DFT results

compound & symmetry & system & theory & ionization energy [eV] & experimental value \\
\hline
B2 CsI (110) surface & - & 9.6 Å thick layer & rSCAN & 5.16 & CsI (Pm-3m): ionisation energy = 6.4 eV (photoemission threshold) \\
antifluorite K$_2$S (111) surface & - & 12.9 Å thick layer & r2SCAN & 3.33 & - \\
SnSiO4 & Pmn21 & (100) surface, 7.4 Å film & PBEsol & 6.48 & - \\
Sn$_2$SSe & P2$_1$/m & 2D sheet, 2 monolayers & rev-vdW-DF2 & 4.60 & - \\
Hf$_3$SSe$_5$ & Cm & 2D sheet, 2 monolayers & rev-vdW-DF2 & 5.76 & - \\
SnO$_2$ (0001) surface & P3$_1$21 & 6.3 Å thick layer & LDA & 7.96 & SnO2 (P42/mnm): ionisation energy = 7.9 eV (valence band maximum relative to vacuum) \\
SrS & - & thin film exposing the (001) face, approx. thickness 12 Å, Pb instead of the outermost Sr & revPBE & 4.58 & - \\
Ge5STe4 & Cm & (010) surface, 4.1 Å film & HSE06 & 4.76 & - \\
low cristobalite (SiO$_2$) & - & (001)-oriented surface, 10.6 Å thick layer & PW91 & 7.91 & SiO2 (amorphous): ionisation energy = 9.4 eV \\
Pb$_5$S$_2$Se$_2$Te (100) surface & I4mm & 4.3 Å thick layer & PBEsol & 4.84 & - \\
InCl (001) surface & Cmcm & 20.3 Å thick layer & PBE & 5.05 & - \\
CdSiBi$_2$ (110) surface & I-42d & 6.9 Å thick layer & HSEsol & 4.71 & - \\
GaTaO$_4$ (110) surface & I4$_1$/amd & 9.1 Å thick layer & r²SCAN+D3(BJ)+SOC & 7.92 & - \\
SnGeBi$_4$Te$_8$ & C2/m & 2D sheet, 1 layer thick & HSE06 & 5.36 & - \\
In$_2$AsSb (11-20) surface & P3m1 & 4.4 Å thick layer & PBEsol & 5.15 & - \\
Sc$_2$GaN$_3$ (010) surface & Immm & 8.9 Å thick layer & PBEsol & 4.08 & - \\